DFT results

[r²SCAN+rVV10 shifted to the HSE06 gap] C7H6Cl2OS in P212121: onset of direct absorption at 1 per μm = 4.53 eV, computed onset above band gap = 0.07 eV, onset of direct absorption at 10 per μm = 4.60 eV, direct absorption at 589 nm = 0.00 per μm, efficiency of an ideal solar cell 0.5 μm thick by direct absorption = 0.0 %
[r²SCAN shifted to the HSE06 gap] CuAl(SO4)2 in C2/m: onset of direct absorption at 1 per μm = 5.66 eV, computed onset above band gap = 0.80 eV, onset of direct absorption at 10 per μm = 7.11 eV, direct absorption at 589 nm = 0.00 per μm, efficiency of an ideal solar cell 0.5 μm thick by direct absorption = 0.0 %
[DFT (r2SCAN)] Cu3ScLa2Ge4 in P-4m2: field gradient Vzz (La) = 5.34 ×10²¹ V/m², field gradient's asymmetry (La) = 0.78, quadrupole coupling size (La) = 26.6 MHz, highest NQR line (La) = 5.34 MHz, field gradient Vzz (Sc) = -0.70 ×10²¹ V/m², field gradient's asymmetry (Sc) = 0.00
[r²SCAN+U] Nb2Mg2CuO8 in C2/c: quadrupole coupling size (Mg) = 6.70 MHz, highest NQR line (Mg) = 1.93 MHz, field gradient Vzz (Nb) = 8.15 ×10²¹ V/m², field gradient's asymmetry (Nb) = 0.21, quadrupole coupling size (Nb) = 63.1 MHz, highest NQR line (Nb) = 10.5 MHz
[DFT (r2SCAN)] PdCo3 in P63/mmc: unscreened plasma energy of free electrons = 6.05 eV, least unscreened plasma energy over polarisations = 5.92 eV, plasmonic quality −ε1/ε2 at 633 nm = 0.40, sunlight absorbed by an opaque piece = 31 %, daylight through a 10 nm film = 14 %, width of hyperbolic range = 0.00 eV
[DFT (r2SCAN)] ZrPdLa2S5 in Cmc21: plasma frequency = 0.52 eV, rms Fermi velocity = 1.97 ×10⁵ m/s, resistivity times mean free path = 380 ×10⁻¹⁶ Ω m², lowest plasma frequency = 0.34 eV, highest plasma frequency = 0.67 eV, resistivity times mean free path along best axis = 243 ×10⁻¹⁶ Ω m²
[hybrid DFT (HSE06)] B3N3Cl6 in R3: computed least direct gap = 4.19 eV, computed band gap with spin-orbit coupling = 4.13 eV
[DFT (r2SCAN)] Fe2SmGe2 in I4/mmm: interband ε2 (0.5 eV) = 30, interband ε2 (0.75 eV) = 27, interband ε2 (1 eV) = 27, interband ε2 (1.25 eV) = 26, interband ε2 (1.5 eV) = 23, interband ε2 (2 eV) = 14
[DFT (r2SCAN)] V2AgNaO4F4 in P2/c: electron mass (along c) = 9.4 m_e, electron mass (along b) = 19 m_e
[DFT (r2SCAN)] Ti6Si2P in P-62m: width of hyperbolic range = 0.00 eV, mean interband ε2 from 800 to 2500 nm = 43
[DFT (r2SCAN)] VFeCoSn in F-43m: unscreened plasma energy of free electrons = 2.70 eV, lowest plasmon = 19.31 eV, plasmonic quality −ε1/ε2 at 633 nm = 0.00, sunlight absorbed by an opaque piece = 43 %, daylight through a 10 nm film = 20 %, mean interband ε2 from 800 to 2500 nm = 35
[DFT (r2SCAN)] LuMn4Al8 in I4/mmm: nearest neighbours (Mn–Mn) = 2.53 Å, nearest neighbours (Mn–Al) = 2.56 Å, nearest neighbours (Lu–Al) = 3.01 Å